First-principles data

formula  case  functional  remark  molecular adsorption energy (negative if bound) [eV]
bare TiN(100) surface  W(CO)6 adsorbed, supercell area of 1.16 nm²  optB88-vdW//r2SCAN+rVV10  not checked against measurements  -1.37
W(110) (clean surface)  tricarbonyl(trimethylenemethane)ruthenium adsorbed on a full inhibitor layer of (dimethylamino)trimethylsilane (bound by SiMe3(NMe2) → SiC5H14N* + ½ H2; 2.0 per nm²), less one molecule per cell,, supercell area of 1.48 nm²  optB88-vdW//r2SCAN+rVV10  not checked against measurements  -4.59
OH-terminated amorphous Al₂O₃ (7.2 OH nm⁻²)  MoO2Cl2 adsorbed on a full inhibitor layer of pivalic acid (bound by tBuCOOH + OH* → C5H9O2* + H2O; 3.6 per nm²), less one molecule per cell,, supercell area of 1.11 nm²  optB88-vdW//r2SCAN+rVV10  not checked against measurements; one patch of a glass that a learned potential made; the slab has a lower form  -1.13
OH-terminated amorphous HfO₂ (6.7 OH nm⁻²)  MoCl5 adsorbed on a full inhibitor layer of aniline (bound by aniline + OH* → C6H6N* + H2O; 4.2 per nm²), less one molecule per cell,, supercell area of 1.19 nm²  r2SCAN+rVV10  not checked against measurements; includes a rearrangement of the surface; one patch of a glass that a learned potential made  -1.86